DFT results

Crystal, Symmetry, Case, Functional, Remark, Result
"methylated amorphous SiO2 (a model of SiOCH), with 2.8 Si-CH3 and 1.4 OH per nm²", -, "inhibitor layer of acetic acid (bound by AcOH + OH* → C2H3O2* + H2O), 1.45 nm² cell", ωB97M-V//r²SCAN+rVV10, r2SCAN+rVV10 missed its lab check on layers' densities and losses; another form might fill its gaps; one patch of a glass that a learned potential made; the slab may have a lower form, reaction energy per added molecule (from 0 to 0.7 per nm²) -0.04 eV; reaction energy per added molecule (from 0.7 to 1.4 per nm²) 0.71 eV
gas-phase dissociative electron attachment e⁻ + Si(allyl)F3 → Si(allyl)F2⁻ (rearranged) + F, -, -, r²SCAN-D4//ωB97X-D3(BJ), not checked against measurements, thermochemical threshold energy at 0 K 5.16 eV
an isolated pair of neutral Ne and Lu atoms, -, "lowest electronic state found, relative to the separate atoms", scalar-relativistic MP2, not checked against measurements, interaction energy (0.6 Å apart) 560.4 eV; interaction energy (0.7 Å apart) 315.0 eV; interaction energy (0.8 Å apart) 185.3 eV; interaction energy (1 Å apart) 74.37 eV; interaction energy (1.1 Å apart) 48.78 eV; interaction energy (1.2 Å apart) 32.06 eV
"Si(100)-(2×1) with every dimer capped by one OH and one H, the OH groups aligned on one side of the row", -, "C atom (in C11H24N3Zr; bonded to 3 H and N; C-N 1.45 Å; one of 2 alike) of reacted ZrCp(NMe2)3 (turned into C11H24N3Zr (with H from the slab, on O)), coverage 0.85 per nm²", r²SCAN ΔSCF on r²SCAN+rVV10 geometries, not checked against measurements; other products may be lower, core-level C 1s binding-energy shift (relative to C bonded to 3 H and N in gaseous ZrCp(NMe2)3) -1.63 eV; initial-state part of the C 1s shift (relative to C bonded to 3 H and N in gaseous ZrCp(NMe2)3) 0.00 eV; final-state (screening) part of the C 1s shift (relative to C bonded to 3 H and N in gaseous ZrCp(NMe2)3) -1.63 eV
second transition state in the aqueous cleavage of the Si-O bond of Si(OSi(OH)3)2F-OSi(OH)3 (a cluster model of SiO2) by F⁻, -, "3 further explicit waters, etchant at 1 mol/L, associative path; at this point: Si-O breaks", B3LYP-D4/C-PCM, -, Si-O distance (bond to the leaving group) 2.338 Å; magnitude of the imaginary frequency 162 cm-1
"Si–O bond scission in Si(OSiH3)2(CH3)-OSiH3, a molecular model of low-k organosilicate glass, via acidic hydrolysis with H3O⁺ in water", -, "3 further explicit waters, etchant at 1 mol/L, associative path", ωB97M-V/C-PCM//B3LYP-D4, "this method missed its lab check; the change with temperature is unreliable; probably too high, as the hydronium must stay beside the bond", "log10 of the Eyring rate per bond in s⁻¹ (80 °C, 1 mol/L of etchant) -3.6; log10 of the Eyring rate per bond in s⁻¹ (160 °C, 1 mol/L of etchant) -2.4"
a-HfO2 (6.7 OH/nm²), -, "reaction O-[C3H9Si]* + Hf(NMe2)4 → O-Hf(NMe2)3* + [C3H9Si]NMe2 (Hf(NMe2)4 = tetrakis(dimethylamido)hafnium) at a full inhibitor layer of chlorotrimethylsilane (bound by SiMe3Cl + H* → SiC3H9* + HCl; 2.5 per nm²), 1.19 nm² cell, gas at 10 Pa", transition-state theory on HSE06-D3(BJ)//r²SCAN+rVV10, not checked against measurements; an unconfirmed saddle; one patch of a glass that a learned potential made; other bonds change too; with estimated vibrations, "log10 of the net rate per site in s⁻¹, ignoring competing reactions (150 °C) -20.7; log10 of the net rate per site in s⁻¹, ignoring competing reactions (250 °C) -18.3; log10 of the net rate per site in s⁻¹, ignoring competing reactions (350 °C) -16.6"
"TiN (100), bare", -, "WCl5 adsorbed on a full inhibitor layer of butanethiol (bound by BuSH → C4H9S* + ½ H2; 5.6 per nm²), 1.78 nm² cell", optB88-vdW//r²SCAN+rVV10, not checked against measurements; the reference layer relaxed to a lower form, molecular adsorption energy (negative if bound) -0.74 eV
"bare tungsten(110) versus amorphous SiO2, OH coverage 4.1 nm⁻²", -, "initial uptake of AlCl3 after the inhibitor (dimethylamino)trimethylsilane (100 Pa; a layer with a one-molecule gap in each cell wherever it stays), precursor at 10 Pa", transition-state theory on rev-vdW-DF2//r²SCAN+rVV10 (no better than guessing on published processes), "this method missed its lab check on sticking probabilities; first steps on ideal surfaces, not a film's selectivity; one patch of a glass that a learned potential made; the reference surface relaxed to a lower form; the slab has a lower form; this approach missed its lab check on selectivity; uptake on SiO2 may be too high; uptake on W(110) may be too high", log10 of the uptake rate on W(110) over that on SiO2 (150 °C) 0.0; log10 of the uptake rate on W(110) over that on SiO2 (250 °C) 0.0
W, Im-3m, "interstitial B, in the lowest form on its migration path", PBEsol, this method missed its lab check, lowest principal value of the elastic dipole (positive if it expands the crystal) 12.5 eV; middle principal value of the elastic dipole (positive if it expands the crystal) 12.5 eV; highest principal value of the elastic dipole (positive if it expands the crystal) 32.0 eV
Ge–H oxidation in GeH(SiH3)(OH)–H (SiGe model cluster) by HO2⁻(aq), -, "3 further explicit waters, etchant at 1 mol/L, multistep oxidation", ωB97M-V/SMD//B3LYP-D4, "this method missed its lab check; probably too high, as this functional overestimates saddles with a long O-O bond", "Gibbs energy of the second transition state relative to the separated reactants (H-O forms, Ge-H breaks and O-O breaks, 25 °C) 113.7 kJ/mol"
gas-phase reaction ZnFCl → ZnF + Cl, -, -, a collision-limit estimate on r²SCAN-D4//PBE0-D3(BJ), not checked against measurements, log10 of an upper bound on the high-pressure rate constant in s⁻¹ (200 °C) -30.3; log10 of an upper bound on the high-pressure rate constant in s⁻¹ (300 °C) -22.1; log10 of an upper bound on the high-pressure rate constant in s⁻¹ (400 °C) -16.4
amorphous InGaZnO4, -, "O atom (bonded to 1 In, 1 Ga and 1 Zn; 3.26 Å from the defect) at an O vacancy (charge +2; the missing O was bonded to 1 In and 3 Zn; nearest metals Zn at 2.0 Å, In at 2.2 Å, Zn at 2.4 Å, Zn at 2.7 Å and Zn at 3.3 Å)", HSE06 on r²SCAN geometries, "such values missed their lab check; a learned potential made the glass; includes a lasting rearrangement of the glass; the sign means little, as η is near 1", quadrupole coupling C_Q of ¹⁷O -3.21 MHz
amorphous phase of In-Ga-Zn-O with 1:3:6 cation stoichiometry, -, "Zn atom (bonded to 4 O; 3.32 Å from the defect) at an O vacancy (charge +2; the missing O was bonded to 2 In, 1 Ga and 1 Zn; nearest metals In at 2.0 Å, Zn at 2.2 Å, Ga at 2.3 Å, In at 2.7 Å and Zn at 3.3 Å)", LAK on r²SCAN geometries, such values missed their lab check; a learned potential made the glass; includes a lasting rearrangement of the glass, quadrupole coupling C_Q of ⁶⁷Zn 23.7 MHz
Si(001) surface with a 2×1 surface unit cell and Cl termination, -, "reaction Ge (second layer) + Si (top layer) → Ge (top layer) + Si (second layer) (direct exchange between the top two layers; the two bonded atoms swap places directly, with no adatom or vacancy to help), 2.36 nm² cell", HSE06-D3(BJ)//r²SCAN+rVV10, not checked against measurements, activation barrier 3.71 eV; reverse barrier 3.37 eV
gaseous InMe3(NH3), -, name: amminetrimethylindium, ωB97M-V//ωB97X-D3(BJ), -, C 2p share of the orbital emptied by vertical ionization 76 %; In 5p share of the orbital emptied by vertical ionization 10 %; H 1s share of the orbital emptied by vertical ionization 5 %; C 2s share of the orbital emptied by vertical ionization 5 %; root-mean-square radius of the orbital emptied by vertical ionization 2.1 Å
Rh(CO)2(NO)(g) dissociating to Rh(CO)2(g) and NO(g), -, -, CCSD(T)//ωB97X-D3(BJ), not checked against measurements; some of this molecule's thresholds have a large triples correction, bond dissociation energy at 0 K 2.10 eV
H_ad on Cp/Ru(0001) with a Cp surface density of 1.9 nm⁻², -, 1.59 nm² cell, rev-vdW-DF2, this method missed its lab check on clean surfaces, formation energy (against H2(g)) -0.59 eV
second intermediate along the reaction coordinate for Ti–O cleavage by HF2⁻ in water (TiO2 modeled as a Ti(OH)3-OTi(OH)3 cluster), -, "3 further explicit waters, etchant at 1 mol/L, a path on which the metal first binds the new group; at this point: with the bond whole and a new group other than water on the metal", ωB97M-V/SMD//B3LYP-D4, -, Ti-O Wiberg bond order (bond to the leaving group) 0.64; intrinsic atomic orbital charge on the central Ti 1.44 e; intrinsic atomic orbital charge on the leaving O -0.79 e
Ta(HI)(NH)I/ε-TaN(10-11) (N-terminated surface), -, -, r²SCAN+rVV10//rev-vdW-DF2, the same calculation in rev-vdW-DF2 missed its lab check, "formation energy (against Ta(s), HI(g), NH3(g) and H2(g)) -4.50 eV"
Mo, Im-3m, "He–vacancy complex, vacancies in equilibrium, under 1 bar of He, if no compound forms", r2SCAN, not checked against measurements, log10 of the solubility in He atoms per host atom (100 °C) -71.2; log10 of the solubility in He atoms per host atom (400 °C) -42.2; log10 of the solubility in He atoms per host atom (800 °C) -28.6
(0001) surface of β-Si3N4 covered with NH2 (6.0 nm⁻²) and NH (6.0 nm⁻²), -, "reaction N-H* + SiH2I2 → N-SiHI2* + H2 (first ligand exchange), 1.50 nm² cell", rev-vdW-DF2//r²SCAN+rVV10, not checked against measurements, "adsorption energy before reaction (negative if bound) -0.61 eV; reaction energy (from the separated reactants to the separated products) -1.02 eV; reaction energy (from the separated reactants to the adsorbed products, before desorption) -1.09 eV; desorption energy of the gaseous product 0.06 eV"
a-WO3 with 4.1 OH/nm² (W native oxide model), -, "reaction O-[C3H9Si]* + Hf(NMe2)4 → O-Hf(NMe2)3* + [C3H9Si]NMe2 (Hf(NMe2)4 = tetrakis(dimethylamido)hafnium) at a full inhibitor layer of (dimethylamino)trimethylsilane (bound by SiMe3(NMe2) + H* → SiC3H9* + C2H7N; 2.7 per nm²), less one molecule per cell,, 1.46 nm² cell", r²SCAN+rVV10, not checked against measurements; one patch of a glass that a learned potential made, reaction energy (from the separated reactants to the adsorbed products) -0.03 eV; reaction energy (from the separated reactants to the separated products) -0.82 eV
4H-SiC, -, "substitutional Be on the Si site paired with interstitial H, 4H polytype, charge -1, nearly C3v symmetry, local vibrational mode: the highest of 4, mainly a stretch of C-H", PBEsol at r²SCAN's lattice, "rough, as the stretch pulls hard on its neighbours", harmonic wavenumber 3078 cm-1